Calculated properties

Compound	Symmetry	System	Method	Remark	Work function [eV]
CeCoSb₂(100) slab	P4/nmm	thickness t = 6.5 Å	PBEsol+SOC	-	3.71
Cu2GeS2Te	Imm2	(100) surface, 5.9 Å film	HSEsol	-	5.79
Au₃Ag₂In(11-20) slab	P-6m2	thickness t = 4.4 Å	r²SCAN	doubtful	4.82
MgScGa(110) slab	F-43m	thickness t = 6.8 Å	PBEsol	-	3.95
Fe₃Ir₈	-	slab cut parallel to the (100) plane, around 8 Å thick, {510} surface in the parent cubic setting	HSE06	doubtful	4.94
Ba₂VS₄(100) slab	I4/mmm	thickness t = 11.5 Å	r²SCAN	-	4.41
Pt₄Si(100) slab	P4/nmm	thickness t = 7.9 Å	HSEsol	-	5.40
SrMg₅In₆	-	slab cut parallel to the (010) plane, ~7 Å thick ({110} of the parent tetragonal lattice), outermost In replaced by Ga	r²SCAN	-	3.80
Fe₂CoPt₃	-	slab cut parallel to the (010) plane, ~11 Å thick ({110} of the parent tetragonal lattice), outermost Fe replaced by Ru	PBEsol	-	5.22
InAl4P2As3	Imm2	(100) surface, 6.0 Å film	PBEsol	doubtful	5.10
Ti₆Ta₂Mo(11-20) slab	P-3	thickness t = 7.8 Å	r²SCAN	-	3.62
TiPd	-	(100) film, about 11 Å thick, with Pt for the outermost Pd	LDA	-	4.37
HfIrCuAl(110) slab	F-43m	thickness t = 8.8 Å	vdW-DF-cx	-	3.91
RuGa2	Fddd	(001) surface, 8.7 Å film	HSE06	-	4.33
Ni₄Al(001) slab	I4/m	thickness t = 5.3 Å	HSE06	-	4.69
TaPtS₂Se₂	Cm	isolated sheet, 4L	rVV10	doubtful	4.94